- Li₇SbO₆ (R3): r2SCAN meta-GGA lattice thermal conductivity along a at 300 K by the Boltzmann equation in r2SCAN 4.37 W/(m K), lattice thermal conductivity along b at 300 K by the Boltzmann equation in r2SCAN 4.37 W/(m K), lattice thermal conductivity along c at 300 K by the Boltzmann equation in r2SCAN 6.01 W/(m K), free path beyond which half of the heat is carried at 300 K by the Boltzmann equation in r2SCAN 25.2 nm, mean lattice thermal conductivity with one isotope of each element at 300 K by the Boltzmann equation in r2SCAN 4.94 W/(m K), share of the heat-carrying phonons' scattering that is by four-phonon collisions at 300 K by the Boltzmann equation in r2SCAN 6.9 %
- Mo2TeSe3 (P3m1): r2SCAN+rVV10 lattice thermal conductivity along a at 300 K by the Boltzmann equation in r2SCAN 38.58 W/(m K), lattice thermal conductivity along b at 300 K by the Boltzmann equation in r2SCAN 38.58 W/(m K), lattice thermal conductivity along c at 300 K by the Boltzmann equation in r2SCAN 1.74 W/(m K), free path beyond which half of the heat is carried at 300 K by the Boltzmann equation in r2SCAN 110.8 nm, mean lattice thermal conductivity with one isotope of each element at 300 K by the Boltzmann equation in r2SCAN 28.40 W/(m K), share of the heat-carrying phonons' scattering that is by four-phonon collisions at 300 K by the Boltzmann equation in r2SCAN 2.4 %
- Mg₄As₂O₉ (P3̄c1): r2SCAN meta-GGA lattice thermal conductivity along a at 300 K by the Boltzmann equation in r2SCAN 10.83 W/(m K), lattice thermal conductivity along b at 300 K by the Boltzmann equation in r2SCAN 10.83 W/(m K), lattice thermal conductivity along c at 300 K by the Boltzmann equation in r2SCAN 10.43 W/(m K), free path beyond which half of the heat is carried at 300 K by the Boltzmann equation in r2SCAN 48.6 nm, mean lattice thermal conductivity with one isotope of each element at 300 K by the Boltzmann equation in r2SCAN 10.83 W/(m K), share of the heat-carrying phonons' scattering that is by four-phonon collisions at 300 K by the Boltzmann equation in r2SCAN 3.9 %
- AgCuGa₂Te₂Se₂ (C2): r2SCAN+rVV10 lattice thermal conductivity along a at 300 K by the Boltzmann equation in r2SCAN 2.20 W/(m K), lattice thermal conductivity along b at 300 K by the Boltzmann equation in r2SCAN 1.92 W/(m K), lattice thermal conductivity along c at 300 K by the Boltzmann equation in r2SCAN 2.30 W/(m K), free path beyond which half of the heat is carried at 300 K by the Boltzmann equation in r2SCAN 61.5 nm, mean lattice thermal conductivity with one isotope of each element at 300 K by the Boltzmann equation in r2SCAN 2.22 W/(m K), share of the heat-carrying phonons' scattering that is by four-phonon collisions at 300 K by the Boltzmann equation in r2SCAN 19.9 %